crystal & symmetry & functional & result \\
\hline
cubic TiNbRe$_2$ & Fm$\bar{3}$m & r2SCAN & root mean square Fermi velocity 7.55 10⁵ m/s \\
monoclinic NaGe$_6$As$_6$ & C2/m & r2SCAN & root mean square Fermi velocity 4.36 10⁵ m/s; intermediate plasma frequency ω$_p$ normalized to the smallest ω$_p$ 1.3 \\
orthorhombic ScTcB$_2$ & Pnma & r2SCAN & root mean square Fermi velocity 2.41 10⁵ m/s \\
ScNbSn & P63/mmc & r2SCAN & root mean square Fermi velocity 3.24 10⁵ m/s \\